Calculations on a free-standing (001) slab of polar orthorhombic (Pca21) HfO2 with 6 cation layers (polar axis c, with 2 × (F⁻ added on the positive face and O replaced by F on the negative face) per 26 Å² cell, faces named by its polarization as cut) with LDA on r²SCAN+rVV10 geometries (remark: not checked against measurements; the film left that phase as it relaxed, and what it became depends on the search) yield a surface excess energy per unit area, averaged over the top and bottom surfaces and referenced to the crystal and free HF and H2O at 0 K of -0.081 J/m², an energy with respect to the bulk monoclinic (P21/c) phase and isolated HF and H2O molecules at 0 K of 26.6 meV per cation and an E_vac at the face with positive polarisation charge referenced to E_vac at the face with negative polarisation charge of 0.00 eV.
With r²SCAN on r²SCAN+rVV10 geometries, we obtain for a free-standing (011) slab of polar orthorhombic (Pca21) ZrO2 with 8 cation layers (polar axis c, with 1 × (O replaced by 2 Cl) on each face per 38 Å² cell, faces named by its polarization as cut) (remark: not checked against measurements; the film left that phase as it relaxed, and what it became depends on the search) a surface excess energy per unit area, averaged over the top and bottom surfaces and referenced to the crystal and free HCl and H2O at 0 K of 0.607 J/m², an energy with respect to the bulk monoclinic (P21/c) phase and isolated HCl and H2O molecules at 0 K of 229.2 meV per cation and an E_vac at the face with positive polarisation charge referenced to E_vac at the face with negative polarisation charge of 0.00 eV.
With one-shot HSE06 on r²SCAN+rVV10 orbitals and geometries, we obtain for a free-standing (101) slab of polar orthorhombic (Pca21) Hf0.5Zr0.5O2 with 8 cation layers (polar axis c, Hf and Zr in alternate planes, at +3% biaxial strain, bare) (remark: not checked against measurements; includes the effect of the field from its faces' net charge; it may have no barrier to the lower form; only metastable) a surface excess energy per unit area, averaged over both sides and referenced to the equally strained crystal of 1.590 J/m² and an excess energy over the strain-free bulk monoclinic polymorph (P21/c) of 611.8 meV per cation.
Calculations on a free-standing wurtzite (P6_3mc) AlN(0001) slab with 3 cation layers (bare, faces named by its polarization as cut) with r²SCAN on r²SCAN+rVV10 geometries (remark: not checked against measurements; the film left that phase as it relaxed, and what it became depends on the search) yield a surface excess energy per unit area relative to the parent crystal, averaged over both sides of 1.873 J/m², an energy referenced to the bulk hexagonal wurtzite (P63mc) crystal of 649.3 meV per cation and an E_vac at the face with positive polarisation charge referenced to E_vac at the face with negative polarisation charge of 0.00 eV.